{"compound": "Ca2Al2O5", "space_group": "Immm", "method": "DFT-HSE06", "ρ [g/cm^3]": 2.245, "nearest-neighbor distance averaged over all atoms [angstrom]": 1.833, "a-axis lattice constant [angstrom]": 3.497, "cell length b [angstrom]": 5.765, "cell parameter along the c axis [angstrom]": 15.72, "average Ca-site bond length (6 nearest neighbors) [angstrom]": 2.403, "observed": "Ca2Al2O5 (Ima2): density 3.481 g/cm³ (X-ray density)"}
{"compound": "MoWCo4Ni2", "space_group": "Cmmm", "system": "+1.2% biaxial strain in the (010) plane", "method": "HSE12+SOC", "theoretical E_gap [eV]": 0.00}
{"compound": "Sc2RePt3Si4", "space_group": "P-4m2", "method": "MACE-MPA-0 (machine-learned potential)", "polycrystalline shear modulus in the Voigt-Reuss-Hill approximation [GPa]": 40.71, "Hill Young's modulus EH [GPa]": 113.2, "C11 [GPa]": 215.9, "C12 [GPa]": 138.1, "C13 [GPa]": 156.7, "C33 [GPa]": 217.6}
{"compound": "Sc2NiAg", "space_group": "P4/mmm", "method": "DFT-PBEsol", "formation enthalpy [eV atom⁻¹]": -0.40}
{"compound": "CoAuCu3In", "space_group": "P3m1", "method": "DFT-HSE06", "cell volume per atom [Å3/atom]": 14.6}
{"compound": "V2Sn", "space_group": "I4/mmm", "method": "r2SCAN-L", "formation enthalpy [eV atom⁻¹]": -0.04}
{"compound": "VSe3", "space_group": "Cmcm", "system": "at 1 GPa", "method": "rev-vdW-DF2", "cell volume per atom [Å3/atom]": 19.0}
{"compound": "NbTiN", "space_group": "P4/nmm", "system": "on the lattice of NbCrN", "method": "DFT-HSE06", "remark": "doubtful", "C33 [GPa]": -285.3}
{"compound": "MnRh2In", "space_group": "P4/mmm", "system": "-2% biaxial strain in the (001) plane", "method": "DFT-r2SCAN", "lowest zone-centre optic mode frequency (negative when imaginary) [cm⁻¹]": 141.4}
{"compound": "CsAuBr2", "space_group": "P4/nmm", "method": "DFT-HSE06", "formation enthalpy [eV atom⁻¹]": -1.01}
{"compound": "In2ZnN", "space_group": "Cmcm", "system": "-3% uniaxial strain along [100]", "method": "MACE-MPA-0 (machine-learned potential)", "cell volume per atom [Å3/atom]": 17.5}
{"compound": "HP-bismuth trioxide", "method": "TASK", "theoretical E_gap [eV]": 2.73, "observed": "Bi2O3 (phase not stated): band gap 2.8 eV (n-type)"}
{"compound": "PtGe2SSe2", "space_group": "P3m1", "method": "DFT-r2SCAN", "theoretical E_gap [eV]": 0.00}
{"compound": "C4H10Cl2N10Zn", "space_group": "C2/c", "system": "at 16 GPa", "method": "rVV10", "remark": "doubtful", "mh* (harmonic average over directions) [m0]": 2.613}
{"compound": "Eu2In6Cd", "space_group": "P-3m1", "method": "MACE-MPA-0 (machine-learned potential)", "formation enthalpy [eV atom⁻¹]": -0.33}
{"compound": "PbAg2GeO4", "space_group": "I222", "method": "mBEEF", "formation enthalpy [eV atom⁻¹]": -1.04}